Simulation summary

compound	system	functional	remark	result
(110) face of tungsten with a half monolayer of atomic oxygen adsorbed in threefold hollow positions (2×1 periodicity)	bis(ethylcyclopentadienyl)ruthenium adsorbed on a full inhibitor layer of aniline (bound by aniline → C6H6N* + ½ H2; 3.5 per nm²), less one molecule per cell,, 1.70 nm² cell	optB88-vdW//r²SCAN+rVV10	not checked against measurements	molecular adsorption energy (negative if bound) -1.38 eV
clean TiN(100)	reaction [C4H9S]* + AlHMe2 → Me* + [C4H9S]AlHMe (AlHMe2 = hydridodimethylaluminium) at a full inhibitor layer of butanethiol (bound by BuSH → C4H9S* + ½ H2; 5.6 per nm²), less one molecule per cell,, 1.78 nm² cell, gas at 10 Pa	transition-state theory on rev-vdW-DF2//r²SCAN+rVV10	not checked against measurements; from a constrained structure, not a true saddle; other bonds change too; the products lie above the transition state; the reference layer relaxed to a lower form; the top may be a constrained point on the way into the layer; with estimated vibrations	log10 of the rate constant of the reaction from the adsorbed state in s⁻¹ (250 °C) 0.4
H-terminated Ge(100)-(2×1), one H per surface dimer atom	reaction AsH3 → AsH2* + H*, 1.28 nm² cell, gas at 10 Pa	transition-state theory on ωB97M-V//r²SCAN+rVV10	r2SCAN+rVV10 missed its lab check on sticking probabilities; with estimated vibrations	log10 of the rate constant of the reaction from the adsorbed state in s⁻¹ (250 °C) -11.0
clean (0001) surface of ruthenium	reaction Hf(NMe2)4 → C8H23HfN4* + H* (by C-H scission; Hf(NMe2)4 = tetrakis(dimethylamido)hafnium) at a full inhibitor layer of 1-octanethiol (bound by OctSH → C8H17S* + ½ H2; 5.7 per nm²), less one molecule per cell,, 1.57 nm² cell, gas at 10 Pa	transition-state theory on rev-vdW-DF2//r²SCAN+rVV10	not checked against measurements; from a constrained structure, not a true saddle; the reference layer relaxed to a lower form; with estimated vibrations	Arrhenius activation energy of the reaction from the adsorbed state (250 °C) 3.25 eV; log10 of the rate constant of the reaction from the adsorbed state in s⁻¹ (250 °C) -22.7; log10 of the reaction probability per collision (250 °C) -37.6
clean (111) surface of copper	reaction Ru(EtCp)2 → C14H17Ru* + H* (by C-H scission; Ru(EtCp)2 = bis(ethylcyclopentadienyl)ruthenium) at a full inhibitor layer of butyltrihydroxysilane (bound by Si(nBu)(OH)3 → SiC4H11O3* + ½ H2; 5.4 per nm²), 1.48 nm² cell	r²SCAN+rVV10	not checked against measurements; a surface atom is drawn up, over an unknown barrier; from a constrained structure, not a true saddle; the reference layer relaxed to a lower form	transition-state energy (relative to the separated reactants) 3.56 eV; activation barrier (from the adsorbed state) 4.10 eV; shift of the transition-state energy by the inhibitor (inhibited less uninhibited surface, each at its best site) 3.61 eV
amorphous Al2O3 with a surface F density of 7.2 nm⁻²	reaction HfCl4 → HfCl3* + Cl* at a full inhibitor layer of aniline (bound by aniline → aniline*; 0.9 per nm²), 1.11 nm² cell, gas at 10 Pa	transition-state theory on ωB97M-V//r²SCAN+rVV10	not checked against measurements; one patch of a glass that a learned potential made; the slab has a lower form; with estimated vibrations	log10 of the rate constant of the reaction from the adsorbed state in s⁻¹ (250 °C) 10.9
amorphous HfO2 with 6.7 OH per nm²	reaction O-H* + Hf(NMe2)4 → O-Hf(NMe2)3* + HNMe2 (Hf(NMe2)4 = tetrakis(dimethylamido)hafnium) at a full inhibitor layer of p-toluidine (bound by toluidine + OH* → C7H8N* + H2O; 4.2 per nm²), less one molecule per cell,, 1.19 nm² cell, gas at 10 Pa	transition-state theory on r²SCAN+rVV10	not checked against measurements; from a constrained structure, not a true saddle; one patch of a glass that a learned potential made; with estimated vibrations	log10 of the net rate per site in s⁻¹, ignoring competing reactions (150 °C) -29.0; log10 of the net rate per site in s⁻¹, ignoring competing reactions (250 °C) -24.5; log10 of the net rate per site in s⁻¹, ignoring competing reactions (350 °C) -21.4
clean (110) surface of molybdenum	reaction Mo(CO)6 → Mo(CO)5* + CO* at a full inhibitor layer of acetic acid (bound by AcOH → C2H3O* + O* + ½ H2; 3.9 per nm²), less one molecule per cell,, 1.54 nm² cell, gas at 10 Pa	transition-state theory on rev-vdW-DF2//r²SCAN+rVV10	not checked against measurements; from a constrained structure, not a true saddle; no saddle was found; with estimated vibrations	log10 of the forward rate per site in s⁻¹, ignoring the reverse reaction (250 °C) 4.2
amorphous SiO2 with 4.1 OH per nm²	reaction O-H* + Y(MeCp)3 → O-Y(MeCp)2* + MeCpH (Y(MeCp)3 = tris(methylcyclopentadienyl)yttrium), 1.45 nm² cell, gas at 10 Pa	transition-state theory on optB88-vdW//r²SCAN+rVV10	r2SCAN+rVV10 missed its lab check on sticking probabilities; one patch of a glass that a learned potential made; the slab has a lower form	Arrhenius activation energy of the reaction from the adsorbed state (250 °C) 0.48 eV; log10 of the rate constant of the reaction from the adsorbed state in s⁻¹ (250 °C) 8.2; log10 of the reverse rate constant in s⁻¹ (250 °C) 4.4; log10 of the reaction probability per collision (250 °C) 0.0
clean (0001) surface of cobalt	reaction CoCp2 → Co(C5H5)* + C5H5* (CoCp2 = bis(cyclopentadienyl)cobalt) at a full inhibitor layer of acetic acid (bound by AcOH → C2H3O2* + ½ H2; 6.8 per nm²), 1.47 nm² cell, gas at 10 Pa	transition-state theory on r²SCAN+rVV10	not checked against measurements; a structure isn't fully relaxed; a surface atom is drawn up, over an unknown barrier; from a constrained structure, not a true saddle; with estimated vibrations	log10 of the prefactor of the reaction from the adsorbed state in s⁻¹ (250 °C) 11.2; log10 of the rate constant of the reaction from the adsorbed state in s⁻¹ (250 °C) -26.8
amorphous MoO3 with 4.1 OH per nm² (a model of molybdenum's native oxide)	reaction Ru(EtCp)2 → C14H17Ru* + H* (by C-H scission; Ru(EtCp)2 = bis(ethylcyclopentadienyl)ruthenium) at a full inhibitor layer of pyridine (bound by pyridine → C5H4N* + H*; 2.0 per nm²), less one molecule per cell,, 1.46 nm² cell	HSE06-D3(BJ)//r²SCAN+rVV10	not checked against measurements; one patch of a glass that a learned potential made	reaction energy (from the separated reactants to the adsorbed products) 0.93 eV
amorphous Si3N4 with 4.3 NH2 and 4.3 NH per nm²	reaction [C2H5S2]* + Ru(tmm)(CO)3 → [C2H5S2]Ru(tmm)(CO)2* + CO (Ru(tmm)(CO)3 = tricarbonyl(trimethylenemethane)ruthenium) at a full inhibitor layer of 1,2-ethanedithiol (bound by ethanedithiol + NH2* → C2H5S2* + NH3; 3.4 per nm²), less one molecule per cell,, 1.16 nm² cell	rev-vdW-DF2//r²SCAN+rVV10	not checked against measurements; an unconfirmed saddle; its edge-sharing tetrahedra may be unusually reactive; one patch of a glass that a learned potential made; the reference layer relaxed to a lower form; the slab has a lower form	transition-state energy (relative to the separated reactants) 1.17 eV